DFT results

GaAlSb$_{2}$ in P-4m2 by r²SCAN+rVV10 → energy relative to the composition-weighted average of GaSb and AlSb in their F-43m forms 4.439 meV per atom
GaAl$_{3}$Sb$_{4}$ in P-43m by DFT (LDA) (remark: doubtful: it includes the strain energy of another functional's geometry) → energy relative to the composition-weighted average of GaSb and AlSb in their F-43m forms 3.764 meV per atom
Ga$_{3}$AlSb$_{4}$ in P-43m by DFT (LDA) (remark: doubtful: it includes the strain energy of another functional's geometry) → energy relative to the composition-weighted average of GaSb and AlSb in their F-43m forms 4.270 meV per atom